Simulation summary

Li4TaNb3O12 in R3 was studied in r2SCAN meta-GGA, where its m_e* equals 2.20 m_0.
Within r2SCAN+U+rVV10, Mn(SO4)2 in C2/m is found to have a m_e* of 16.00 m_0.
K3NiF6 in I4/m was studied in r2SCAN+U, where its m_e* equals 17.00 m_0.
Within r2SCAN+rVV10, C32H26CoF6N4O6 in P-1 is found to have a m_e* of 3.90 m_0.
Within r2SCAN+rVV10, RbNCl in P21/c is found to have a m_e* of 14.00 m_0.
Within r2SCAN meta-GGA, Ba2MgPoO6 in Fm-3m is found to have a m_e* of 0.30 m_0.
CsKZnCl4 in P21/m was studied in r2SCAN+rVV10, where its m_e* equals 0.44 m_0.
Cd2UTcO8 in Cmmm was studied in r2SCAN meta-GGA, where its m_e* equals 6.10 m_0.
Sr2CuSbS5 in Cmc21 was studied in r2SCAN meta-GGA, where its m_e* equals 0.91 m_0.
chalcopyrite LiGaTe2 in I-42d was studied in r2SCAN+rVV10, where its m_e* equals 0.61 m_0.
C6H7O2P in Pna21 was studied in r2SCAN+rVV10, where its m_e* equals 2.80 m_0.
Within r2SCAN+rVV10, K2TlScCl6 in R3 is found to have a m_e* of 3.60 m_0.
C15H20ClNO3 in P-1 was studied in r2SCAN+rVV10, where its m_e* equals 8.90 m_0.
Within r2SCAN+rVV10, KNaPdCl6 in P312 is found to have a m_e* of 6.00 m_0.
Within r2SCAN meta-GGA, Ra2YbTaO6 in Fm-3m is found to have a m_e* of 13.00 m_0.
CaScAlSiO6 in P21/c was studied in r2SCAN meta-GGA, where its m_e* equals 4.40 m_0.